{"formula": "breakup of surface-bound HCOOH into adsorbed HCO and OH fragments on the (0001) face of ruthenium already carrying 2.9 PF3 per square nanometer", "case": "1.02 nm² cell", "xc": "optB88-vdW//rev-vdW-DF2", "remark": "the same calculation in rev-vdW-DF2 missed its lab check on clean surfaces' barriers; any barrier to entering the layer is left out", "saddle-point energy with respect to the gaseous reactant [eV]": -0.61}
{"formula": "the reaction CH3CH(CH3)OH* → CH3CH(CH2)OH* + H* on Mo(110) precovered with 2.3 acac per nm²", "case": "1.75 nm² cell, acac: acetylacetonate", "xc": "RPBE//rev-vdW-DF2", "remark": "the layer has a lower arrangement that the search missed; any barrier to entering the layer is left out", "saddle-point energy with respect to the gaseous reactant [eV]": 1.79}
{"formula": "reaction Ir(MeCp)(chd)* → Ir(cyclo[CH2CHCHCHCHCH])(MeCp)* + H* on Ir(211) precovered with 1.6 (MeCp) per nm²", "case": "1.82 nm² cell, chd: 1,3-cyclohexadiene", "xc": "rev-vdW-DF2", "remark": "this method missed its lab check on clean surfaces' barriers", "saddle-point energy with respect to the gaseous reactant [eV]": -2.25}
{"formula": "reaction Al(CH3)3* → Al(CH3)2* + CH3* on Rh(111) precovered with 1.3 hfac per nm²", "case": "1.57 nm² cell, hfac: hexafluoroacetylacetonate", "xc": "RPBE//rev-vdW-DF2", "saddle-point energy with respect to the gaseous reactant [eV]": -0.69}
{"formula": "cleavage of SiHCl3* into SiHCl2* and Cl* on the (111) face of Ni/Si-terminated NiSi predosed with 0.6 iPr-dad per square nanometre", "case": "1.54 nm² cell, iPr-dad: 1,4-diisopropyl-1,4-diazabutadiene", "xc": "optB88-vdW//rev-vdW-DF2", "remark": "the same calculation in rev-vdW-DF2 missed its lab check on clean surfaces' barriers; the path may rise further; any barrier to entering the layer is left out; only an estimate, as no saddle converged", "saddle-point energy with respect to the gaseous reactant [eV]": -0.28}
{"formula": "reaction AlH3(N(CH3)3)* → AlH2(N(CH3)3)* + H* on Al/Ni-terminated NiAl(110) precovered with 3.0 Me-amd per nm²", "case": "1.64 nm² cell, Me-amd: N,N'-dimethylacetamidinate", "xc": "RPBE//rev-vdW-DF2", "remark": "getting through the layer probably has a higher barrier", "saddle-point energy with respect to the gaseous reactant [eV]": 2.49}